Calculated properties

atomic F adsorbed on α-cristobalite SiO2(101) with 4.9 Si-H per nm², coverage 0.61 per nm², reacted: on 1 Si, H came loose from the slab, and in the surface 1 Si-H bond opened by rev-vdW-DF2//r²SCAN+rVV10 (remark: not checked against measurements; other products may be lower) → reactive adsorption energy from the gas (negative if exothermic) -2.92 eV
Ta(NMe2)5 adsorbed on bare Si(100), with buckled dimers (p(2×2)), coverage 0.85 per nm², reacted: split into TaC6H18N3 (on Si) and 2 × C2H6N (on Si), 2 Ta-N bonds opened by ωB97M-V//r²SCAN+rVV10 (remark: the same calculation in r2SCAN+rVV10 missed its lab check; other products may be lower) → reactive adsorption energy from the gas (negative if exothermic) -4.10 eV